Formula & Space group & Method & Surface energy σ [J/m2] \\
\hline
(10-10)-oriented Lu2ZrN3 surface & P6_3/mmc & r2SCAN & 1.71 \\